- H-terminated Si(110) (apart from the reaction site), band of the Si-H stretch of SiH bonded to three Si (2 modes per cell) beside the reacting site before the step SiH2Cl2(g) → SiH2Cl* + Cl* (at two bonded surface atoms (bare Si and bare Si)), 1.3 nm² surface cell: r2SCAN+rVV10 mean length of the stretching bonds 1.495 Å, Cartesian force constant between the bond's two atoms (along the bond) 15.8 eV/Å²
- (101) surface of α-cristobalite SiO₂ with 4.9 Q³ silanols/nm², band of the antisymmetric C-H stretch of CH2 bonded to two C (2 modes per cell) at the reacting site after the step O-H* + Ir(MeCp)(chd) → O-Ir(chd)* + MeCpH (chd = 1,3-cyclohexadiene), 1.6 nm² surface cell: r2SCAN+rVV10 (remark: the product may have lower forms) mean length of the stretching bonds 1.093 Å, Cartesian force constant between the bond's two atoms (along the bond) 29.7 eV/Å²
- (0001) surface of β-Si₃N₄ bearing 6.0 NH₂ and 6.0 NH per square nanometer, band of the symmetric Si-N stretch of NH bonded to two Si (mixed with the motion of the slab's own bonds; bend of SiH bonded to two Cl and N; one mode per cell) at the reacting site after the step N-H* + SiHCl3 → N-SiHCl2* + HCl, 1.5 nm² surface cell: DFT (PBEsol) (remark: the product may have lower forms) mean length of the stretching bonds 1.731 Å